h-BN (space group P63/mmc), interstitial H next to interstitial H, at the measured lattice, charge +1, spin 1/2, about Cs symmetry, nucleus: N with 1 H at 1.03 Å and 3 B at 1.52 to 1.56 Å, 2.28 Å from the atom with the most spin
functional: HSE06 hybrid DFT
remark: this charge is never the stable one
p contribution to the site's PAW-sphere spin magnetisation: 0.017 electrons

anatase (TiO₂), vacancy–vacancy complex (V_{O}–V_{Ti}), charge -1, spin 1/2, about Cs symmetry, nucleus: Ti with 6 O at 1.80 to 2.18 Å, 1.98 Å from the atom with the most spin, mean of 2 alike
functional: HSE06 hybrid DFT
remark: this charge is never the stable one
p contribution to the site's PAW-sphere spin magnetisation: -0.003 electrons
Nd↑ − Nd↓ in the atom's PAW sphere: -0.026 electrons

alpha-quartz SiO₂ (space group #154), Au incorporated on the Si sublattice (Au_{Si}), charge -2, spin 1/2, about C1 symmetry, nucleus: O with 1 Si at 1.57 Å and 1 Au at 1.97 Å, 1.97 Å from the atom with the most spin, the higher in isotropic coupling's size of 2 such
functional: HSE06 hybrid DFT
p contribution to the site's PAW-sphere spin magnetisation: 0.038 electrons

monoclinic HfO₂, In incorporated on the Hf sublattice (In_{Hf}), charge +1, spin 1, about C1 symmetry, nucleus: O with 2 Hf at 2.07 to 2.10 Å and 1 In at 2.08 Å, 2.77 Å from the atom with the most spin
functional: HSE06 hybrid DFT
remark: a lower, rearranged state exists
p contribution to the site's PAW-sphere spin magnetisation: 0.063 electrons

beta-Si₃N₄, C incorporated on the Si sublattice (C_{Si}), charge -1, spin 1/2, about C1 symmetry, nucleus: N with 2 Si at 1.62 to 1.63 Å, 2.43 Å from the atom with the most spin
functional: HSE06 hybrid DFT
remark: this charge is never the stable one
p contribution to the site's PAW-sphere spin magnetisation: 0.021 electrons

wurtzite GaN (space group #186), As incorporated on the Ga sublattice (As_{Ga}), charge +1, spin 1/2, about C3v symmetry, nucleus: N with 4 Ga at 1.93 to 1.95 Å, 3.05 Å from the atom with the most spin, mean of 3 alike
functional: HSE06 hybrid DFT
remark: this charge is never the stable one
p contribution to the site's PAW-sphere spin magnetisation: 0.007 electrons

InGaZnO₄ (space group #10), Ga–N complex (Ga_{Zn}–N_{O}), Ga and Zn ordered in rows, charge +1, spin 1/2, on the O site with 2 Ga and 2 Zn at a mean 2.03 Å, about Cs symmetry, nucleus: N with 3 Ga at 1.93 to 1.96 Å, part of the defect and with the most spin
functional: HSE06 hybrid DFT
p contribution to the site's PAW-sphere spin magnetisation: 0.556 electrons

monoclinic Ga₂O₃, Al–O complex (Al_{Ga}–Oᵢ), charge +1, spin 1/2, on the Ga site with 6 O at a mean 2.00 Å, about C1 symmetry, nucleus: O with 1 O at 1.31 Å and 2 Ga at 2.06 Å, part of the defect, 1.31 Å from the atom with the most spin
functional: HSE06 hybrid DFT
p contribution to the site's PAW-sphere spin magnetisation: 0.347 electrons

wurtzite ZnO (space group #186), F–vacancy complex (F_{O}–V_{Zn}), charge 0, spin 1/2, about C1 symmetry, nucleus: O with 4 Zn at 1.96 to 1.99 Å, 3.02 Å from the atom with the most spin
functional: HSE06 hybrid DFT
p contribution to the site's PAW-sphere spin magnetisation: 0.027 electrons

corundum (Al₂O₃), O vacancy (V_{O}), charge -1, spin 1/2, about C1 symmetry, nucleus: O with 3 Al at 1.78 to 1.87 Å, 4.47 Å from the atom with the most spin
functional: HSE06 hybrid DFT
remark: this charge is never the stable one
p contribution to the site's PAW-sphere spin magnetisation: 0.034 electrons

Si2N2O (space group Cmc21), Cu on Si's site, charge -1, spin 1, about C1 symmetry, nucleus: N with 2 Si at 1.69 Å and 1 Cu at 1.89 Å, 1.89 Å from the atom with the most spin
functional: HSE06 hybrid DFT
p contribution to the site's PAW-sphere spin magnetisation: 0.218 electrons

ordered Hf₀.₅Zr₀.₅O₂ (space group #7), La incorporated on the Hf sublattice (La_{Hf}), polar orthorhombic phase, Hf and Zr in alternate (001) planes, charge +1, spin 1, about C1 symmetry, nucleus: O with 2 Hf at 2.14 to 2.20 Å, 1 Zr at 2.28 Å and 1 O at 2.31 Å, with the most spin
functional: HSE06 hybrid DFT
remark: a lower, rearranged state exists; the defect's images may have set the spin's place
p contribution to the site's PAW-sphere spin magnetisation: 0.513 electrons

w-AlN, vacancy–H complex (V_{Al}–Hᵢ), charge 0, spin 1, about Cs symmetry, nucleus: N with 3 Al at 1.87 to 1.89 Å, with the most spin, mean of 2 alike
functional: HSE06 hybrid DFT
p contribution to the site's PAW-sphere spin magnetisation: 0.485 electrons

monoclinic ZrO₂, Ge incorporated on the Zr sublattice (Ge_{Zr}), charge +1, spin 1/2, about C1 symmetry, nucleus: O with 3 Zr at 2.14 to 2.21 Å, with the most spin
functional: HSE06 hybrid DFT
p contribution to the site's PAW-sphere spin magnetisation: 0.635 electrons

bixbyite In₂O₃, In vacancy (V_{In}), charge -2, spin 1/2, on the In site with 6 O at a mean 2.19 Å, about C1 symmetry, nucleus: O with 3 In at 2.09 to 2.15 Å, 3.04 Å from the atom with the most spin
functional: HSE06 hybrid DFT
remark: this charge is never the stable one
p contribution to the site's PAW-sphere spin magnetisation: 0.039 electrons

4H-SiC, N–F complex (N_{C}–Fᵢ), 4H polytype, charge +1, spin 1/2, on the quasi-cubic site of C, about Cs symmetry, nucleus: N with 3 Si at 1.79 to 1.91 Å and 1 F at 1.95 Å, part of the defect and with the most spin
functional: HSE06 hybrid DFT
remark: this charge is never the stable one
p contribution to the site's PAW-sphere spin magnetisation: 0.471 electrons

HfSiO₄ (space group #141), Si on the Hf site (Si_{Hf}), charge +1, spin 1/2, about C1 symmetry, nucleus: O with 2 Si at 1.69 to 1.79 Å and 1 Hf at 2.52 Å, 2.64 Å from the atom with the most spin
functional: HSE06 hybrid DFT
remark: a lower, rearranged state exists
p contribution to the site's PAW-sphere spin magnetisation: 0.022 electrons